Computed values

According to Meep, on r2SCAN with the gap of HSE06, NbON in I41md (gap: HSE06, wavelength: 248, period: 100, width: 30, height: 150) has a wire-grid extinction ratio at 248 nm of 41.4 dB and a wire-grid transmittance at 248 nm of 40 %. According to Meep, on r2SCAN, Ba5Nb5O14 in P2/m has a wire-grid extinction ratio at 248 nm of 16.2 dB and a wire-grid transmittance at 248 nm of 58 %. According to Meep, on r2SCAN, LaNiP2 in Pnma has a wire-grid extinction ratio at 248 nm of 31.2 dB and a wire-grid transmittance at 248 nm of 44 %. According to Meep, on r2SCAN, Bi2Rh2O7 in Fd-3m (gap: HSE06, wavelength: 248, period: 100, width: 30, height: 150) has a wire-grid extinction ratio at 248 nm of 44.5 dB and a wire-grid transmittance at 248 nm of 40 %.